r²SCAN-D4/SMD//B3LYP-D4 with 12 explicit outer waters gives the deprotonation of [NbO(OH)3(H2O)2] to [NbO(OH)4(H2O)]⁻ and H⁺ in aqueous solution (remark: the same calculation in ωB97M-V/SMD missed its lab check; the method's mean absolute error on like measurements is 2.6 log units) an acidity constant pK_a at 25 °C of 4.4.

r²SCAN-D4/SMD//B3LYP-D4 with no outer waters and a literature proton hydration energy predicts that the aqueous equilibrium [MoOCl(OH)3(H2O)]⁻ ⇌ [MoO2Cl(OH)2]²⁻ + H2O + H⁺ (remark: the same calculation in ωB97M-V/SMD missed its lab check; the method's mean absolute error on like measurements is 4.0 log units) has an acidity constant pK_a at 25 °C of 13.9.

r²SCAN-D4/SMD//B3LYP-D4 with 12 explicit outer waters predicts that the aqueous equilibrium [VO(C2H5NO2)(OH)2(H2O)2]⁺ ⇌ [VO2(C2H4NO2)(H2O)] + 2 H2O + H⁺ (ligand, in any protonation state: glycinate) (remark: the same calculation in ωB97M-V/SMD missed its lab check; the method's mean absolute error on like measurements is 2.6 log units) has an acidity constant pK_a at 25 °C of -0.4.

DLPNO-CCSD(T)/CBS//B3LYP-D4 plus ωB97M-V/SMD solvation with no outer waters and a literature proton hydration energy predicts that the proton dissociation step [Ga(C2H7NO)(H2O)4]^3+ <=> [Ga(C2H7NO)(OH)(H2O)3]^2+ + H^+ in water (ligand, in any protonation state: ethanolamine) (remark: the same calculation in ωB97M-V/SMD missed its lab check; the method's mean absolute error on like measurements is 4.4 log units) has an acidity constant pK_a at 25 °C of -3.1.

ωB97M-V/C-PCM//B3LYP-D4 with no outer waters and a literature proton hydration energy gives the acid dissociation [Ni(C6H5O7)(H2O)3]⁻ ⇌ [Ni(C6H5O7)(OH)(H2O)2]²⁻ + H⁺ in aqueous solution (ligand, in any protonation state: citrate) (remark: the same calculation in ωB97M-V/SMD missed its lab check) an acidity constant pK_a at 25 °C of 15.4.

PBE0-D3(BJ)/SMD//B3LYP-D4 with no outer waters and a literature proton hydration energy predicts that the aqueous-phase deprotonation [Zn(NH3)2(H2O)4]²⁺ → [Zn(NH3)2(OH)(H2O)2]⁺ + H⁺ + H2O (remark: the same calculation in ωB97M-V/SMD missed its lab check; the method's mean absolute error on like measurements is 4.1 log units) has an acidity constant pK_a at 25 °C of 7.6.

ωB97M-V/SMD//B3LYP-D4 with no outer waters and a literature proton hydration energy predicts that the dissociation of aqueous [Mn(H2O)6]²⁺ into [Mn(OH)(H2O)5]⁺ and H⁺ (remark: this method missed its lab check; the method's mean absolute error on like measurements is 4.1 log units) has an acidity constant pK_a at 25 °C of 8.3 and a ΔG°_rxn(25 °C) of 47.2 kJ/mol.

LC-ωPBE-D3(BJ)/SMD//B3LYP-D4 with no outer waters and a literature proton hydration energy predicts that the proton dissociation step [Co(C3H4N2)(H2O)5]^3+ <=> [Co(C3H4N2)(OH)(H2O)4]^2+ + H^+ in water (ligand, in any protonation state: pyrazole) (remark: the same calculation in ωB97M-V/SMD missed its lab check; the method's mean absolute error on like measurements is 4.1 log units) has an acidity constant pK_a at 25 °C of -4.8.

ωB97M-V/C-PCM//B3LYP-D4 with no outer waters and a literature proton hydration energy predicts that the dissociation of aqueous [Co(NH3)(H2O)5]²⁺ into [Co(NH3)(OH)(H2O)4]⁺ and H⁺ (remark: the same calculation in ωB97M-V/SMD missed its lab check; a structure keeps a stray imaginary mode) has an acidity constant pK_a at 25 °C of 8.0.

DLPNO-CCSD(T)/CBS//B3LYP-D4 plus ωB97M-V/SMD solvation with no outer waters and a literature proton hydration energy gives the aqueous equilibrium [CdCl3(H2O)3]⁻ ⇌ [CdCl3(OH)]²⁻ + 2 H2O + H⁺ (remark: the same calculation in ωB97M-V/SMD missed its lab check; the method's mean absolute error on like measurements is 4.4 log units) an acidity constant pK_a at 25 °C of 9.4.

r²SCAN-D4/SMD//B3LYP-D4 with no outer waters and a literature proton hydration energy predicts that the aqueous equilibrium [Nb(C6H6O7)(OH)3] ⇌ [Nb(C6H5O7)(OH)3]⁻ + H⁺ (ligand, in any protonation state: citrate) (remark: the same calculation in ωB97M-V/SMD missed its lab check; the method's mean absolute error on like measurements is 4.0 log units) has an acidity constant pK_a at 25 °C of -1.6.

r²SCAN-D4/SMD//B3LYP-D4 with no outer waters and a literature proton hydration energy predicts that the aqueous equilibrium [Si(C2H4NO2)2(OH)2] + H2O ⇌ [Si(C2H4NO2)2(OH)3]⁻ + H⁺ (ligand, in any protonation state: glycinate) (remark: the same calculation in ωB97M-V/SMD missed its lab check; the method's mean absolute error on like measurements is 4.0 log units) has an acidity constant pK_a at 25 °C of 13.4.